First-principles data

Mn4InSnC2 (#187) / DFT (r2SCAN) / electrons per atom (filled shells, Sn 5s): 1.5 / band centre from the Fermi level (filled shells, Sn 5s): -7.73 eV / electrons per atom (filled shells, Sn 5p): 2.8 / band centre from the Fermi level (filled shells, Sn 5p): -4.30 eV / electrons per atom (filled shells, C 2p): 3.4 / band centre from the Fermi level (filled shells, C 2p): -5.33 eV
MgCoSi2O6 (Pbca) / hybrid DFT (HSE06) / sizes of the largest moments within atomic spheres (Co): 2.59 μB
ordered Sn0.25Ge0.75 (#115) / DFT (r2SCAN) / resistivity times mean free path along worst axis: 532 ×10⁻¹⁶ Ω m²
ScPdGe (P-62m) / DFT (r2SCAN) / elastic constant (C11): 207 GPa / elastic constant (C12): 81.4 GPa / elastic constant (C13): 106 GPa / elastic constant (C33): 188 GPa / elastic constant (C44): 70.0 GPa
Ca2CuAl (#38) / DFT (r2SCAN) / elastic constant (C44): 25.7 GPa / elastic constant (C55): 12.5 GPa / elastic constant (C66): 22.4 GPa
SrCa5Mn4Ga2O16 (Pm) / r2SCAN+U / magnetisation: 0.50 T / spin polarisation at Fermi level: 100 %
Li2TcO4 (I-42d) / r2SCAN shifted to the HSE06 gap / refractive index at long wavelengths: 2.02 / electronic permittivity: 4.07 / refractive index at 589 nm: 1.75 / birefringence at long wavelengths: 0.079 / birefringence at 589 nm: 0.100 / onset of direct absorption at 1 per μm: 1.60 eV
Ba2TaNb4O9 (P4/mmm) / DFT (r2SCAN) (remark: metallic, and in good metals electrons carry most of the heat) / bulk over shear modulus: 1.65 / longitudinal sound speed: 6.82 km/s / transverse sound speed: 3.95 km/s / mean sound speed: 4.38 km/s / Debye temperature: 550 K / minimum lattice thermal conductivity: 1.5 W/(m K)
CsLi2Sb (#59) / r2SCAN+rVV10 / hole mass (along a): 0.21 m_e / hole mass (along b): 0.70 m_e / hole mass (along c): 24 m_e
CoFeF6 (#2) / r2SCAN+U / elastic constant (C24): 29.5 GPa / elastic constant (C25): 5.7 GPa / elastic constant (C26): -5.2 GPa / elastic constant (C34): -1.8 GPa / elastic constant (C35): -0.4 GPa / elastic constant (C36): -0.3 GPa
Tl3ThSb3Se8 (#166) / r2SCAN+rVV10 / mean Bader basin volume (Tl): 30.7 Å³ / mean Bader basin volume (Th): 22.2 Å³ / mean Bader basin volume (Sb): 22.4 Å³ / mean Bader basin volume (Se): 33.2 Å³
C7H18N2O6 (#4) / r2SCAN+rVV10 / hole mass (at 4° from a): 48 m_e / hole mass (along b): 50 m_e
BaRh2Bi2 (#70) / r2SCAN+rVV10 / nearest neighbours (Rh–Bi): 2.66 Å / nearest neighbours (Ba–Rh): 3.48 Å
C3H10CdCl3N (#62) / r2SCAN+rVV10 / mean Bader basin volume (N): 9.0 Å³ / mean Bader basin volume (H): 5.7 Å³ / mean Bader basin volume (Cd): 15.8 Å³ / mean Bader basin volume (C): 9.6 Å³ / mean Bader basin volume (Cl): 31.2 Å³
RbVOF4 (#14) / r2SCAN shifted to the HSE06 gap / refractive index at long wavelengths: 1.63 / electronic permittivity: 2.65 / refractive index at 589 nm: 1.65 / birefringence at long wavelengths: 0.085 / birefringence at 589 nm: 0.091 / Abbe number: 38
MnNiSi (#189) / DFT (r2SCAN) / plasma frequency: 2.83 eV / rms Fermi velocity: 4.08 ×10⁵ m/s / resistivity times mean free path: 29.1 ×10⁻¹⁶ Ω m² / lowest plasma frequency: 2.43 eV / highest plasma frequency: 3.00 eV / resistivity times mean free path along best axis: 28.3 ×10⁻¹⁶ Ω m²